compound  space group  functional  result
Ti₂Pd₂GaAl  P-6m2, No. 187  DFT-r2SCAN  average QTAIM charge of Ti 1.25 e; average QTAIM charge of Pd -1.81 e; average QTAIM charge of Ga -0.08 e; average QTAIM charge of Al 1.21 e
Rb2Ge3Br8  C2/m  r²SCAN+rVV10  E_f -0.99 eV atom⁻¹
Ti₆CuSe₂  P-62m, No. 189  DFT-r2SCAN  N_3d(EF) of Ti in states/(eV·Ti atom) 0.69; N_3d(EF) of Cu in states/(eV·Cu atom) 0.27; N_4p(EF) of Se in states/(eV·Se atom) 0.038
Li₂NpO₄  Pnma, No. 62  DFT-r2SCAN  size of the spin moment per neptunium atom with spin-orbit interaction included 0.85 μ_B